Computed values

Calculations on Al1 Ga1 N2(010) surface [Pna21, orthorhombic] (9.4 Å thick film) with WC (remark: doubtful: it includes the strain energy of another functional's geometry) yield a surface energy of 2.24 J/m2.